DFT results

compound & symmetry & case & theory & remark & WF [eV] \\
\hline
SrPdAuAs2 & P4/nmm & (100) surface, 4.5 Å film & HSE06 & doubtful & 3.96 \\
ScRuPtSn & I-4m2 & (100) surface, 6.4 Å film & HSE06 & - & 4.04 \\
PtTe & P4$_2$/mmc & (101) face, 6.8 Å thin film & optB88-vdW & - & 5.12 \\
Au$_2$AgZn$_4$ & R-3m & (10-11) face, 11.1 Å thin film & HSEsol & - & 4.08 \\
ScZr$_4$N$_5$ & - & film, in (110) orientation,, approximately 10 Å thick, {210} in cubic notation & HSE06 & - & 2.22 \\
Rh3Pt & P63/mmc & (0001) surface, 8.8 Å film & TASK & - & 4.97 \\
WMoS2Se2 & - & As substituting for S (next to 2 Mo and 1 W) in a sheet, 1 in 12 & LDA & doubtful & 5.45 \\
TiRu$_2$Ge & - & film, in (110) orientation,, around 8 angstroms thick, outermost germanium swapped out for silicon & HSE06 & - & 4.28 \\